formula, symmetry, system, theory, remark, result
"initially bare α-Al2O3(0001), after adsorbing 5.1 HF per nm²", -, 1.37 nm² cell, HSE06//r²SCAN+rVV10, "a rebuilt layer, which a real surface needn't reach", "valence band edge of the slab, referenced to the vacuum level -9.06 eV; E_LUMO − E_vac of the slab -2.99 eV"
polar orthorhombic Hf0.75Zr0.25O2 (space group 29) with cation-site Sc at 6.25% and compensating O vacancies on 1.56% of the O sublattice, -, "stress-free, one quasi-random Hf23Zr7Sc2O63 cell", GGA-PBEsol, -, "orientationally averaged static dielectric constant, clamped cell 23.0; clamped static relative permittivity along a (long axis) 20.4; static dielectric tensor component ε_22 at constant strain 24.8; κ along the polar axis c (static, fixed strain) 23.9"
surface-hydroxylated anatase TiO2(001) (4.7 OH_t/nm²), -, "C atom (in C11H24HfN3; bonded to H, 2 C and Hf; one of 5 alike) of reacted HfCp(NMe2)3 (turned into C11H24HfN3 (with H from the slab, on O)), coverage 0.78 per nm²", r²SCAN on r²SCAN+rVV10 geometries, the real surface's full reconstruction is left out; other products may be lower, "Bader charge on C in the ground state -0.20 e; final-state Bader charge of C, including the core-hole charge -1.28 e; extra electrons in the adsorbate's Bader volumes with the core hole relative to the ground state (overestimate of charge transfer) 0.09; difference between the highest and lowest initial-state C 1s shifts of like atoms 0.17 eV"
RuAl, Pm-3m, "free-standing 2.95 nm thick (110) film, 14 atomic layers", PBEsol on rescaled r²SCAN geometries, functionals differ widely on its moments, density of states at the Fermi level 0.815 states/(eV atom)
reaction Mo(N(CH3)2)2* + O* → Mo(CH3NCH2)(N(CH3)2)* + OH* on Mo(111), -, -, r²SCAN+rVV10//rev-vdW-DF2, this method puts whole depositions too far uphill, ΔE_r (each adsorbed species calculated separately) 0.36 eV
gas-phase proton-transfer reaction SiF4 + CH3OH → SiF3OCH3 + HF, -, -, ωB97M-V//ωB97X-D3(BJ), -, Eckart tunneling coefficient of the highest-lying transition state at 100 °C 1.5; Eckart tunneling coefficient of the highest-lying transition state at 200 °C 1.3; Eckart tunneling coefficient of the highest-lying transition state at 300 °C 1.2; Eckart tunneling coefficient of the highest-lying transition state at 400 °C 1.1
bare NiAl(110), -, "N atom (bonded to 2 C and Hf; one of 2 alike) of intact adsorbed HfCp(NMe2)3, coverage 1.08 per nm²", RPBE ΔSCF on r²SCAN+rVV10 geometries, "not checked against measurements; the hole is probably overscreened in this small cell; a charge-transfer final state, so the main line may lie higher", "E_B(N 1s) + Φ(adsorbate-free surface) − E_B(N 1s, N bonded to 2 C and Hf in gas-phase HfCp(NMe2)3) 1.02 eV"
bixbyite In2O3, Ia-3, "Ti on In's site next to interstitial O, charge 0, spin 1/2, on the In site with 6 O at a mean 2.19 Å, about C1 symmetry, nucleus: O with 1 Ti at 1.95 Å, 1 O at 2.04 Å and 2 In at 2.12 to 2.23 Å, 2.04 Å from the atom with the most spin", HSE, this charge is never the stable one, site-projected net spin of p character (PAW sphere) 0.395 electrons
Ru adatom on Ru(0001) at a B step with a triangular microfacet and Sb at every third edge site, -, -, RPBE, "the same calculation in r2SCAN+rVV10 missed its lab check on barriers; the adatom is metastable, as it's lower once it enters or rearranges the surface; it may sink or react before it hops; functionals disagree on its spin; the added element's arrangement is assumed", "migration barrier on the upper terrace, by hopping 0.797 eV; energy barrier for hops parallel to the step, at its lower edge 0.806 eV; energy barrier for an adatom at the upper step edge to hop down to the lower terrace 0.690 eV; Schwoebel barrier for hopping over the step edge (descent saddle less terrace saddle) 0.364 eV; E_a for step descent by exchange (initial state at the upper step edge) 0.559 eV; additional step-edge barrier for exchange descent, taken as descent saddle energy minus terrace saddle energy 0.233 eV"
nitrogen substituting for oxygen in amorphous indium gallium zinc oxide (In:Ga:Zn = 2:2:1), -, "at an O site originally bonded to In at 2.05 Å, In at 2.07 Å, In at 2.14 Å, Fermi level at the conduction band minimum, against ½N2 and ½O2", HSE, "a learned potential made the glass; not checked against measurements, and a related check on crystals missed; a single hole may be bound too weakly; one site in one model", "defect formation energy, q = 0 4.69 eV"
ferroelectric o-phase (Pca21) Hf0.5Zr0.5O2 (111) layer between two grounded Ru (0001) contacts, -, "6 cation planes thick, ordered alloy, hcp Ru strained to fit the film, abrupt single-domain model, polarization counted from cubic fluorite, with 1/2 O added for each outermost cation at its top interface, polarized away from the top interface, at the interface that the polarization points away from", r²SCAN+rVV10, not checked against measurements, Zr(film)–Ru(electrode) contacts per unit interface area 13.3 per nm²; shortest contact distance between film Zr and electrode Ru atoms 3.42 Å; average Zr(film)–Ru(electrode) bond length 3.65 Å
oxygen-transfer redox reaction MoOCl3(g) + CO(g) → MoCl3(g) + CO2(g), -, -, transition-state theory with Eckart tunneling on r²SCAN-D4//ωB97X-D3(BJ), "the same calculation in ωB97M-V missed its lab check on rates; needs a change of spin, so may be far slower", "log10 k (100 °C, doublet channel, high-pressure limit, k in cm³ molecule⁻¹ s⁻¹) -28.1; log10 k (200 °C, doublet channel, high-pressure limit, k in cm³ molecule⁻¹ s⁻¹) -25.2; log10 k (300 °C, doublet channel, high-pressure limit, k in cm³ molecule⁻¹ s⁻¹) -23.3; log10 k (400 °C, doublet channel, high-pressure limit, k in cm³ molecule⁻¹ s⁻¹) -21.9"
"In-Ga-Zn oxide (amorphous, 1:1:2 metal atomic ratio)", -, "Ga atom (bonded to 4 O; 3.74 Å from the defect) at interstitial H (charge +1; as a hydroxyl; nearest metals Zn at 2.4 Å, Zn at 2.6 Å, Zn at 2.9 Å, In at 2.9 Å and In at 3.4 Å)", HSE06 on r²SCAN geometries, such values missed their lab check; a learned potential made the glass, nuclear quadrupole coupling constant C_Q of ⁷¹Ga -12.6 MHz
an adatom of Pd on free-standing monolayer InSe, -, -, r²SCAN+rVV10+SOC, such values missed their lab check, ε(0/+1) − E_v -0.17 eV; E_c − ε(0/+1) 2.22 eV; (+1/0) transition level referenced to vacuum -6.41 eV; ε(−1/0) − E_v 2.40 eV; E_c − ε(−1/0) -0.35 eV; (0/-1) transition level referenced to vacuum -3.84 eV
the gas-phase dissociation MgCl(SMe)⁻ → MgCl⁻ + SMe, -, -, ωB97M-V//ωB97X-D3(BJ), not checked against measurements, E_diss at 0 K 2.47 eV
adlayer of Cp on Si-terminated C54-TiSi2(111), -, 1.82 nm² cell, rev-vdW-DF2, -, "work function at a coverage of 3.3 per nm² 4.22 eV; adsorbate Bader charge, averaged over the adlayer, at 3.3 adsorbates/nm² -0.59 e; work function at a coverage of 3.9 per nm² 4.30 eV; adsorbate Bader charge, averaged over the adlayer, at 3.9 adsorbates/nm² -0.60 e; work function at a coverage of 4.4 per nm² 4.47 eV; adsorbate Bader charge, averaged over the adlayer, at 4.4 adsorbates/nm² -0.61 e"